First-principles data

Q: What does optB88-vdW give for a sheet of MoReS4 (Pc) (1 layer)?
A: The WF is 4.60 eV.

Task: estimate the r2SCAN meta-GGA result for a neutral F vacancy in CsClF2 (R-3m) (32-atom cell, from the pure elements).
Answer: formation energy E_f 2.18 eV

Task: estimate the DFT (PBEsol) result for the (001) ScCuSSe surface (C2/m, monoclinic) (film 11.7 angstroms in thickness).
Answer: valence band maximum below the vacuum level 4.79 eV

Q: What does HSE06 hybrid DFT give for Ag substituting for Ti in TiS (P63/mmc) (1 in 18)?
A: The substitutional energy is 3.67 eV.

Task: estimate the MACE-MPA-0 (machine-learned potential) result for the neutral Cu vacancy (VCu) in Li2Cu2TeO6 (C2/m, monoclinic) (33-atom cell, chemical potentials of the pure elements).
Answer: formation energy E_f 1.25 eV

Task: estimate the DFT (PBEsol) result for Zn5CdSnO8 (Immm, orthorhombic).
Answer: atomic volume 11.2 Å³/atom

Q: What does LAK give for Zr2WPdSi4 (Pm, monoclinic)?
A: The DOS near EF (about ±0.4 eV) is 0.332 states/eV per atom.

Task: estimate the r2SCAN+SOC result for a substitutional Sb impurity at the P site (SbP) (site 3 of 3) in ordered GaP0.875As0.125 (Fmm2, orthorhombic) (1 out of 14).
Answer: substitutional energy 1.09 eV